rutile TiO2 with 1 Hf for Ti in 8 formula units, (110) film at +2% biaxial strain, space group Cm, the ideal rutile cell's axes a ≤ b, single domain at 0 K and fixed strain; LDA (remark: the same calculation in r2SCAN+rVV10 missed its lab check; functionals disagree on whether it's polar; for one orientation of the dopants; the cell is polar, so this may be a frozen ferroelectric's response; its symmetry isn't settled; undoped rutile TiO2 comes out much too soft); lowest principal static k-value: 88.3; intermediate principal component of the diagonalized static dielectric tensor: 233; maximum static dielectric eigenvalue ε$_{max}$: 2930
amorphous ternary oxide containing indium and gallium in a mole ratio of 1 to 2, O atom (bonded to 1 In and 3 Ga; 3.27 Å from the defect) at an O vacancy (charge +2; the missing O was bonded to 1 In and 2 Ga; nearest metals Ga at 1.7 Å, Ga at 1.9 Å, In at 2.2 Å, In at 3.2 Å and Ga at 3.5 Å); HSE06 on r2SCAN geometries (remark: such values missed their lab check; a learned potential made the glass); ¹⁷O NMR quadrupolar coupling parameter C_Q: -2.25 MHz
dissociation of adsorbed CHCHCHCCHCO into adsorbed CCHCHCCHCO and H on Ir(111); RPBE//rev-vdW-DF2 (remark: not checked against measurements); reaction energy with each species adsorbed separately: -0.14 eV
Rh single atom + V_S(top) in free-standing 1T-HfS$_2$ monolayer, where it lands from below; r2SCAN+rVV10; atoms-in-molecules (AIM) charge on Rh: -0.40 e; d$_{min}$(Rh–S): 2.29 angstrom; d$_{min}$(Rh–Hf): 2.67 angstrom
Cu_2 on unpassivated Ge(100) p(2×2) (buckled-dimer reconstruction), unreacted with the surface; r2SCAN+rVV10 (remark: this method missed its lab check; an atom lies within the surface); energy of the heaped or upright form less the flat-lying form: 0.48 eV
InGaZnO4 (P2/m), Al on Ga's site next to Al on Ga's site, Ga and Zn ordered in rows, charge 0, atom: Al with 5 O at 1.81 to 2.07 Å, part of the defect; r2SCAN ΔSCF (remark: such values missed their lab check, which had only other elements); Al 2p core-level binding energy shift relative to substitutional Al on the Ga site in charge state 0: 0.05 eV; Al 2p BE shift due to initial-state effects, relative to the Al-on-Ga defect at q = 0: 0.03 eV; final-state component of the Al 2p CLS (vs. Al_Ga with q = 0): 0.02 eV
wurtzite-phase AlN (0001) layer between two grounded Ti-terminated TiN (111) contacts, 10 cation planes thick, rock-salt TiN strained to fit the film, abrupt single-domain model; r2SCAN+rVV10 (remark: this method missed its lab check; sensitive to spin; includes any change in the interface's bonding); Δφ$_{Bn}$ on switching P from pointing toward the electrode to pointing away from it: -0.41 eV; thick-film-scaled ΔΦ$_B$ for electrons (P away from electrode − P toward electrode): -0.41 eV; eff. screening length: -0.013 angstrom
model SiOCH: methylated a-SiO$_2$, 2.8 Si-CH$_3$ nm⁻², 1.4 OH nm⁻², reaction [C2H3O2]* + Ru(EtCp)(dmpd) → dmpd* + [C2H3O2]Ru(EtCp) (Ru(EtCp)(dmpd) = (2,4-dimethylpentadienyl)(ethylcyclopentadienyl)ruthenium) at a full inhibitor layer of acetic acid (bound by AcOH + OH* → C2H3O2* + H2O; 0.7 per nm²), 1.45 nm² cell, gas at 10 Pa; transition-state theory on HSE06-D3(BJ)//r2SCAN+rVV10 (remark: not checked against measurements; a higher saddle may lie on the way; from a constrained structure, not a true saddle; one patch of a glass that a learned potential made; the slab may have a lower form; with estimated vibrations); log₁₀ of the net reaction rate per surface site (s⁻¹) at 150 °C, side reactions ignored: -44.0; log₁₀ of the net reaction rate per surface site (s⁻¹) at 250 °C, side reactions ignored: -36.0; log₁₀ of the net reaction rate per surface site (s⁻¹) at 350 °C, side reactions ignored: -30.5
short-circuited metal-ferroelectric-metal capacitor of P4mm BaTiO$_3$(001) with VO$_2$-terminated SrVO$_3$(001) as the metal, 17 cation planes thick, ending in BaO, cubic perovskite SrVO3 strained to fit the film, abrupt single-domain model; r2SCAN+rVV10 (remark: not checked against measurements; carriers spilled into the film in r2SCAN+rVV10, so barriers and fields reflect a pinned band edge, not the interface); E$_⊥$ in the film (normal to the film plane, negative if opposing P): -1.9 MV/cm
interstitial H in amorphous In-Zn oxide (In:Zn = 1:1), 162-atom sample no. 5; r2SCAN (remark: a learned potential made the glass; the activation energy is too high, to judge by measurements); percolation barrier for migration, referenced to the deepest site, charge +1: 1.36 eV
elementary step CNC(CH3)(O)NC* + * → CH3C(O)NC* + CN* on Ni(111); harmonic transition-state theory on optB88-vdW//rev-vdW-DF2 (remark: the same calculation in rev-vdW-DF2 missed its lab check on barriers); log10 k$_{fwd}$ (s⁻¹) at 200 °C: 13.0; log10 k$_{fwd}$ (s⁻¹) at 300 °C: 13.0; log10 k$_{fwd}$ (s⁻¹) at 400 °C: 13.1; log10 of the reverse rate constant in s⁻¹ at 300 °C, per site at unit coverages: 5.4
CH$_3$NCH$_2$ adsorbate on IrSi(011) with Si termination, indexed with axes b < a < c; detailed balance with unit sticking on RPBE//rev-vdW-DF2 (remark: the same calculation in rev-vdW-DF2 missed its lab check on binding energies); base-10 logarithm of the desorption rate constant in s⁻¹ at 200 °C: 9.2; base-10 logarithm of the desorption rate constant in s⁻¹ at 300 °C: 10.6; base-10 logarithm of the desorption rate constant in s⁻¹ at 400 °C: 11.6
amorphous ternary oxide containing indium and gallium in a mole ratio of 1 to 5, O atom (bonded to 3 Ga; 3.17 Å from the defect) at an O vacancy holding one H (charge -1; as H on metal; the missing O was bonded to 3 Ga; nearest metals Ga at 1.6 Å, In at 1.8 Å, Ga at 2.1 Å, Ga at 3.1 Å and Ga at 3.4 Å); HSE06 on r2SCAN geometries (remark: such values missed their lab check; a learned potential made the glass; metals trap two of the electrons, and in HSE06 such forms are almost never as stable as charge +1); ¹⁷O NMR quadrupolar coupling parameter C_Q: 6.34 MHz
CuAl (No. 12), point defect Ru$_{\mathrm{Al}}$, the 4i Al site whose nearest neighbor is Cu at 2.43 Å, cell with β = 125°; r2SCAN (remark: not checked against measurements); formation energy relative to the most stable Ru site in the extreme Cu-rich limit, where a native defect has zero formation energy: 1.77 eV; formation energy relative to the most stable Ru site in the extreme Al-rich limit, where a native defect has zero formation energy: 2.68 eV; formation energy relative to the most stable Ru site, at the midpoint of the chemical potential range: 2.22 eV
first transition state along the H$_2$SO$_4$-mediated Si–O hydrolysis pathway of an aqueous Si(OH)F$_2$-OSiH$_3$ cluster representing SiO$_2$, 3 further explicit waters, etchant at 1 mol/L, its parts already together, associative path; at this point: Si-O forms; B3LYP-D4/C-PCM; r(Si–O_leaving): 1.639 angstrom; magnitude of the unstable-mode frequency: 154 cm^-1; length of the forming Si–O bond: 2.251 angstrom; angle between the incoming and leaving groups at the reaction center: 80 deg
bare Ru(0001), H2O adsorbed on a full inhibitor layer of aniline (bound by aniline → C6H6N* + ½ H2; 1.9 per nm²), 1.57 nm² cell, gas at 10 Pa; transition-state theory on rev-vdW-DF2//r2SCAN+rVV10 (remark: r2SCAN+rVV10 missed its lab check on layers' densities and losses); log10 of the equilibrium fractional coverage by the intact molecule at 250 °C, ignoring reactions: -4.9